Computed values

With HISS, we obtain for the vacancy–F complex (Vac(O)–F(O)) in α-quartz SiO2 [No. 154] (total magnetic moment 0 μB for q = +3 and 1 μB for q = +2, metastable configuration at q = +3) (remark: one charge is never the lowest (negative U); the pair isn't bound at some charges; an unsure charge correction; such values missed their lab check) a photon energy of vertical emission on electron capture at charge +3, if radiative of 3.81 eV and a vertical excitation energy from the VBM to the defect level, initial charge state +3 of 5.16 eV.
With r²SCAN, we obtain for a Rh atom occupying a Hf lattice site (Rh(Hf)) in HfZrO4 [No. 7] (total magnetic moment 1 μB for q = -2 and 0 μB for q = -3, metastable configuration at q = -2) (remark: the host also self-traps holes; such energies were too low in their lab check) a vertical PL energy, valence band hole captured by the defect at q = -3 of 1.70 eV and a vertical excitation energy from the VBM to the defect level, initial charge state -2 of 3.93 eV.
With DD-r²SCAN, we obtain for a Cu atom occupying a Zr lattice site (Cu(Zr)) in baddeleyite (ZrO2) (spin-polarized, total moment 3 μB at charge state +2 and 2 μB at charge state +1) (remark: the same atoms are lower as another defect; the spin is unsure; such values missed their lab check) a photon energy of vertical emission on electron capture at charge +2, if radiative of 3.97 eV.
Calculations on interstitial Fe in alpha-Al2O3 [R-3c] (net spin 0 μB at charge +2 and 1 μB at charge +1, in a metastable form at charge +1) with r²SCAN (remark: the spin is unsure; a lower electronic state was found; such energies were too low in their lab check) yield a photon energy of vertical emission on electron capture at charge +2, if radiative of 1.32 eV, an E_opt (vertical), electron photoionization to the conduction band from charge +1 of 4.47 eV, a vertical PL energy, valence band hole captured by the defect at q = +1 of 2.68 eV and a vertical excitation energy from the VBM to the defect level, initial charge state +2 of 5.83 eV.
With r²SCAN, we obtain for a vacancy of Mg in MgO [Fm-3m] (net spin 3 μB at charge +1 and 2 μB at charge 0) (remark: one charge would lose its carrier to a band; depends on the cell's size; such energies were too low in their lab check) a photon energy of vertical emission on electron capture at charge +1, if radiative of 5.33 eV and a vertical excitation energy from the VBM to the defect level, initial charge state +1 of 0.36 eV.
With DD-r²SCAN, we obtain for the H–O complex (H(i)–O(N)) in 2H-AlN (spin-polarized, total moment 1 μB at charge state +1 and 0 μB at charge state 0) (remark: one charge is never the lowest (negative U); such values missed their lab check) a photon energy of vertical emission on electron capture at charge +1, if radiative of 3.00 eV, an E_opt (vertical), electron photoionization to the conduction band from charge 0 of 6.00 eV, a vertical PL energy, valence band hole captured by the defect at q = 0 of 0.65 eV and a vertical excitation energy from the VBM to the defect level, initial charge state +1 of 3.65 eV.
With HISS, we obtain for the vacancy–Zn complex (Vac(Ga)–Zn(Ga)) in InGaZnO4 [No. 10] (no cation disorder, net spin moment 3 μB in charge state +1 and 2 μB in charge state 0, charge state +1 being a metastable configuration) (remark: the same atoms are lower as another defect; such values missed their lab check) a photon energy of vertical emission on electron capture at charge +1, if radiative of 1.59 eV and a vertical excitation energy from the VBM to the defect level, initial charge state +1 of 2.46 eV.